formula, symmetry, case, theory, remark, result
monoclinic HfO2, P21/c, "interstitial Co, net spin 0 μB at charge -1 and 1 μB at charge -2", DFT (r2SCAN), a lower electronic state was found; one charge is never the lowest (negative U); one vibration describes it poorly; one charge would lose its carrier to a band; from an extrapolated curve; such values missed their lab check, mean number of phonons emitted (Huang–Rhys factor) on relaxing in charge state -2 from the charge -1 geometry 59
quartz (SiO2), P3221, "H_{i}-Hf_{Si} pair, net spin 1 μB at charge 0 and 0 μB at charge -1, in a metastable form at charge -1", DFT (r2SCAN), one charge is never the lowest (negative U); one vibration describes it poorly; such values missed their lab check, mean number of phonons emitted (Huang–Rhys factor) on relaxing in charge state 0 from the charge -1 geometry 76; effective phonon frequency ħΩ for charge state 0 in the 0/-1 configuration coordinate diagram 21 meV; mean number of phonons emitted (Huang–Rhys factor) on relaxing in charge state -1 from the charge 0 geometry 73; effective phonon frequency ħΩ for charge state -1 in the 0/-1 configuration coordinate diagram 24 meV; luminescence band width at 0 K for capture of an electron by the defect with charge 0 0.58 eV; FWHM at 0 K of the luminescence from hole capture by a centre of charge -1 0.58 eV
beta-Si3N4, -, "N_{Si} defect, net spin 0 μB at charge -3 and 1 μB at charge -4, in a metastable form at charge -3", HISS, a lower electronic state was found; one charge is never the lowest (negative U); the same atoms are lower as another defect; an unsure charge correction; one vibration describes it poorly; such values missed their lab check, mean number of phonons emitted (Huang–Rhys factor) on relaxing in charge state -3 from the charge -4 geometry 23; effective phonon frequency ħΩ for charge state -3 in the -3/-4 configuration coordinate diagram 66 meV; effective phonon frequency ħΩ for charge state -4 in the -3/-4 configuration coordinate diagram 55 meV; FWHM at 0 K of the luminescence from hole capture by a centre of charge -4 0.49 eV